Cd2SnGeAs4 (I-4, No. 82) by LDA (remark: doubtful: it includes the strain energy of another functional's geometry) -> formation energy -0.1 eV per atom
MnNiSb2S6 (C2, No. 5) by LDA (remark: doubtful: it includes the strain energy of another functional's geometry) -> formation energy -0.3 eV per atom
Cd2MgS2Se (Imm2, No. 44) by PBEsol -> hole mass (harmonic mean over directions) 0.352 m_e
GeBi2S2Te2 (Cm, No. 8), pressurized to 4 GPa by r2SCAN (remark: doubtful: the result may have an error that comes from the set-up or the analysis) -> mean distance from the Bi site to its first shell of neighbours 2.923 Å